Simulation summary

[HSE06 hybrid DFT] an O vacancy near the interface of Al2O3 on GaN(0001), 3.2 Å into the amorphous Al2O3 from interface 2, the N face, (000-1), of GaN against Al2O3, at a site bonded to 3 Al (remark: one site in one model; shallow levels aren't counted; includes a wider rearrangement of the stack; a lower structure may be missing): stable charge with the Fermi level at the VBM of GaN = 2 e, stable charge with the Fermi level at the CBM of GaN = 0.00 e